## gaseous CF2ClCF2Cl, name: 1,2-dichlorotetrafluoroethane
G0W0@ωB97X-D3(BJ)//ωB97X-D3(BJ) results
ionisation energy of occupied level 13, counted from the highest, degenerate levels grouped: 19.7 eV
ionisation energy of occupied level 14, counted from the highest, degenerate levels grouped: 20.0 eV